{"compound": "BN", "space_group": "F-43m", "system": "C on N's site next to C on N's site, in its lowest form at each charge", "method": "HSE06", "remark": "a charge isn't stable at this strain; not checked against measurements", "transition level above the valence band top at -2% biaxial strain in the (001) plane in the most favourable orientation (+1/0) [eV]": -0.307, "transition level above the valence band top at +2% biaxial strain in the (001) plane in the most favourable orientation (+1/0) [eV]": -0.093, "transition level above the valence band top at -1% strain under uniaxial stress along [110] in the most favourable orientation (+1/0) [eV]": -0.098}
{"compound": "3C-CSi", "space_group": "F-43m", "system": "complex of a Si-site vacancy and C-site O, lowest-energy structure taken separately for each charge", "method": "HSE06", "remark": "the spin is unsure; a charge isn't stable at this strain; not checked against measurements", "transition level above the valence band top at -2% biaxial strain in the (001) plane in the most favourable orientation (0/-1) [eV]": 2.056, "transition level above the valence band top at +2% biaxial strain in the (001) plane in the most favourable orientation (0/-1) [eV]": 1.944, "transition level above the valence band top at +1% strain under uniaxial stress along [110] in the most favourable orientation (0/-1) [eV]": 2.144}